A neutral antimony vacancy in trigonal LaPtSbO6 (space group P312) (supercell size: 54 atoms, reference: pure elements) was studied in DFT (r2SCAN), where its energy of formation equals 10.81 eV.
A neutral hafnium vacancy (site 3 of 3) in rhombohedral Hf3Zr2CN4 (space group R3m) (supercell size: 30 atoms, reference: pure elements) was studied in hybrid DFT (HSE06) (remark: doubtful: it includes the strain energy of another functional's geometry), where its energy of formation equals 2.66 eV.
A neutral manganese-on-tin antisite defect in hexagonal Zr6MnSn2 (space group P-62m) (supercell size: 27 atoms, reference: pure elements) was studied in PET-OMat-S (machine-learned potential), where its energy of formation equals 2.08 eV.
Within DFT (PBEsol), a neutral aluminum-on-chromium antisite defect in orthorhombic CrAl (space group Imma) (Al-rich limit, 36-atom supercell) (remark: doubtful: the cells may be in different spin or electronic states, so their differences needn't come from the stated change) is found to have an energy of formation of 0.19 eV.
A neutral titanium vacancy (next to 8 Ti and 4 Zn) in tetragonal Ti4Zn (space group I4/mmm) (Ti-rich limit, 25-atom supercell) was studied in MS-PBEl (remark: doubtful: it includes the strain energy of another functional's geometry), where its energy of formation equals 2.12 eV.
Within r2SCAN+D3(BJ), neutral hydrogen in an interstitial position in orthorhombic BrCl (space group Cmcm) (Br-rich limit, 32-atom supercell) is found to have an energy of formation of 0.84 eV.
Within DFT (PBEsol), a neutral Pd vacancy (next to 1 Au, 8 Pd and 3 Sn) in Pd8AuSn2 (space group Immm) (33-atom cell, from the pure elements) is found to have an energy of formation of 1.08 eV.
Within hybrid DFT (HSE06), neutral argon in an interstitial position in monoclinic Ba5SnS6 (space group C2/m) (supercell size: 36 atoms, reference: pure elements) is found to have an energy of formation of 2.50 eV.
Within DFT (r2SCAN), a neutral phosphorus vacancy (site 2 of 3) in orthorhombic In7NP6 (space group Imm2) (supercell size: 28 atoms, reference: pure elements) is found to have an energy of formation of 2.53 eV.
Within SCAN, a neutral scandium self-interstitial in rhombohedral Mg2ScSbO6 (space group R3) (supercell size: 40 atoms, reference: pure elements) (remark: doubtful: it includes the strain energy of another functional's geometry) is found to have an energy of formation of 0.86 eV.
A neutral scandium vacancy in orthorhombic ScHf2NiCu2Al3 (space group Amm2) (supercell size: 36 atoms, reference: pure elements) was studied in DFT (r2SCAN), where its energy of formation equals 3.88 eV.
A neutral Hg interstitial in Pd5HgAs (space group P4/mmm) (28-atom cell, from the pure elements) was studied in DFT (r2SCAN) (remark: doubtful), where its energy of formation equals 1.73 eV.
A neutral germanium vacancy (next to 1 Ir and 5 Pt) in monoclinic IrPt3Ge4 (space group Pm) (supercell size: 32 atoms, reference: pure elements) was studied in hybrid DFT (HSE06) (remark: doubtful: it includes the strain energy of another functional's geometry), where its energy of formation equals 2.00 eV.
A neutral aluminum-on-arsenic antisite defect in monoclinic AlAsSe3 (space group C2/m) (supercell size: 30 atoms, reference: pure elements) was studied in DFT-LDA (remark: doubtful: it includes the strain energy of another functional's geometry), where its energy of formation equals -1.59 eV.
Within hybrid DFT (HSE06), a neutral tellurium vacancy (next to 2 Cd, 2 Pb and 2 Sn) in monoclinic Pb3CdSn2Te6 (space group Pm) (supercell size: 24 atoms, reference: pure elements) (remark: doubtful: it includes the strain energy of another functional's geometry) is found to have an energy of formation of 2.08 eV.
A neutral Mg vacancy (next to 10 Mg) in SrMg11Ni (space group P-1) (26-atom cell, from the pure elements) was studied in DFT-LDA (remark: doubtful: it includes the strain energy of another functional's geometry), where its energy of formation equals 0.80 eV.